DFT results

Formula; Case; Method; Remark; Result
t-ZrO2:Ca (P42/nmc) with 6.25% Ca on the cation sublattice and 3.12% charge-compensating V_O on the O sublattice; in-plane lattice fixed to the polar phase's (111) plane at 0% biaxial strain, most stable orientation of this phase, one Zr30Ca2O62 special quasirandom structure; r2SCAN+rVV10; this method missed its lab check; "mean strain-clamped static permittivity, electronic plus ionic 43.3; strain-clamped static relative permittivity normal to the film, c axis at about 55° to the normal 37.4; lowest principal static dielectric constant at constant strain 23.0; intermediate principal static dielectric constant at constant strain 42.1; largest eigenvalue of the static dielectric tensor at fixed strain 64.7"
t-HfO2:Ho (P42/nmc) with 12.5% Ho on the cation sublattice and 3.12% charge-compensating V_O on the O sublattice; unstressed, disorder represented by a single Hf28Ho4O62 quasirandom cell; r²SCAN; "the same calculation in r2SCAN+rVV10 missed its lab check; the tetragonal cell is distorted, and is tetragonal only on average; the cell is held, and may deform if free"; "mean strain-clamped static permittivity, electronic plus ionic 35.3; lowest principal static dielectric constant at constant strain 30.0; intermediate principal static dielectric constant at constant strain 31.8; largest eigenvalue of the static dielectric tensor at fixed strain 44.3"
m-ZrO2 (P21/c) with 12.5 cat.% Ce filling consecutive cation layers one by one along the polar phase's a axis; fully relaxed Zr28Ce4O64 supercell; HSE; -; "mean strain-clamped static permittivity, electronic plus ionic 20.8; lowest principal static dielectric constant at constant strain 17.8; intermediate principal static dielectric constant at constant strain 21.4; largest eigenvalue of the static dielectric tensor at fixed strain 23.2"
t-ZrO2:Na (P42/nmc) with 6.25% Na on the cation sublattice and 4.69% charge-compensating V_O on the O sublattice; unstressed, disorder represented by a single Zr30Na2O61 quasirandom cell; r²SCAN; "the same calculation in r2SCAN+rVV10 missed its lab check; the tetragonal cell is distorted, and is tetragonal only on average"; "mean strain-clamped static permittivity, electronic plus ionic 35.8; lowest principal static dielectric constant at constant strain 22.9; intermediate principal static dielectric constant at constant strain 35.9; largest eigenvalue of the static dielectric tensor at fixed strain 48.6"
tetragonal (P42/nmc) HfO2 with Gd on 12.5% of the cation sites and F on 6.25% of the anion sites; stress-free, one quasi-random Hf28Gd4O60F4 cell; DFT-LDA; "the same calculation in r2SCAN+rVV10 missed its lab check; the tetragonal cell is distorted, and is tetragonal only on average"; "mean strain-clamped static permittivity, electronic plus ionic 46.3; lowest principal static dielectric constant at constant strain 21.5; intermediate principal static dielectric constant at constant strain 34.7; largest eigenvalue of the static dielectric tensor at fixed strain 82.8"
neodymium-doped ZrO2 in the polar Pca2_1 phase, Nd on 6.25% of cation sites with compensating V_O on 1.56% of O sites; (001) film, equibiaxial strain -2%, one SQS realization, cell contents Zr30Nd2O63; r2SCAN+rVV10; not checked against measurements; "mean strain-clamped static permittivity, electronic plus ionic 25.0; out-of-plane static relative permittivity of the film, strain-clamped 29.9; mean optical dielectric constant 5.02; κ along the long axis a (static, fixed strain) 20.5; b-axis static k value at fixed strain 24.5; ε_33^S (static, polar axis c) 29.9"
t-HfO2:Tb (P42/nmc) with 6.25% Tb on the cation sublattice and 1.56% charge-compensating V_O on the O sublattice; unstressed, disorder represented by a single Hf30Tb2O63 quasirandom cell; DFT-LDA; "the same calculation in r2SCAN+rVV10 missed its lab check; functionals disagree widely"; "mean strain-clamped static permittivity, electronic plus ionic 42.1; lowest principal static dielectric constant at constant strain 22.1; intermediate principal static dielectric constant at constant strain 47.3; largest eigenvalue of the static dielectric tensor at fixed strain 56.9"
HfO2 with the monoclinic P21/c structure and dual cation substitution by Si (6.25%) and Sn (6.25%); unstressed, disorder represented by a single Hf28Si2Sn2O64 quasirandom cell; DFT-LDA; -; "mean strain-clamped static permittivity, electronic plus ionic 17.8; lowest principal static dielectric constant at constant strain 14.8; intermediate principal static dielectric constant at constant strain 17.5; largest eigenvalue of the static dielectric tensor at fixed strain 21.1"
ZrO2 with the monoclinic P21/c structure and dual cation substitution by Ge (6.25%) and Ti (6.25%); unstressed, disorder represented by a single Zr28Ge2Ti2O64 quasirandom cell; r2SCAN+rVV10; -; "mean strain-clamped static permittivity, electronic plus ionic 21.8; lowest principal static dielectric constant at constant strain 17.3; intermediate principal static dielectric constant at constant strain 22.5; largest eigenvalue of the static dielectric tensor at fixed strain 25.6"
TiO2:Ga,Sb (rutile, 1 Ga_Ti + 1 Sb_Ti in 16 f.u.); minimum-energy configuration among those tried, full stress relaxation, space group 42, ideal-rutile a ≤ b, no domain walls, at 0 K, fixed strain; DFT-LDA; "the same calculation in r2SCAN+rVV10 missed its lab check; functionals disagree over twofold along one direction; the cell is polar, so this may be a frozen ferroelectric's response; undoped rutile TiO2 comes out much too soft"; "avg. static dielectric constant κ 206; static relative permittivity along the a axis 177; static permittivity ε_b 177; c-axis static dielectric constant 266"
monoclinic (P21/c) ZrO2 with La on 9.38% of the cation sites and V on 9.38% of the cation sites; stress-free, one quasi-random Zr26La3V3O64 cell; r²SCAN; -; "mean strain-clamped static permittivity, electronic plus ionic 25.2; lowest principal static dielectric constant at constant strain 19.9; intermediate principal static dielectric constant at constant strain 26.6; largest eigenvalue of the static dielectric tensor at fixed strain 29.2"
a (111) superlattice of rock-salt MgO and ZnO; 2 and 2 cation planes in turn, stress-free, space group R-3m, pseudocubic axes a ≤ b ≤ c, single domain at 0 K and fixed strain; DFT-LDA; "not checked against measurements; r2SCAN+rVV10 misses the rise in permittivity seen in real (Be,Mg)O films"; "avg. static dielectric constant κ 15.4; out-of-plane static relative permittivity 13.6; static relative permittivity along the a axis 15.4; static permittivity ε_b 15.4; c-axis static dielectric constant 15.4"